HSE06 gives YRhPt (Imma) (with the lattice vectors of LaRhPt) a density of states N(E) averaged over approximately E_F ± 0.2 eV of 0.764 states/eV per atom.

SOGGA gives BaAgBr6 (R-3m) a density of states N(E) averaged over approximately E_F ± 0.2 eV of 0.341 states/eV per atom.

r2SCAN predicts that Y3Al (Pm-3m) has a density of states N(E) averaged over approximately E_F ± 0.2 eV of 1.173 states/eV per atom, a mean Fermi velocity ⟨v_F⟩ of 3.146 10⁵ m/s, a G_Hill of 34.20 GPa, a Young's modulus (Voigt–Reuss–Hill average) of 83.81 GPa, an elastic constant C11 of 86.33 GPa and an elastic constant C12 of 33.10 GPa.

HSE06 predicts that Hf3TaN4 (P-6m2) has a density of states N(E) averaged over approximately E_F ± 0.2 eV of 0.296 states/eV per atom.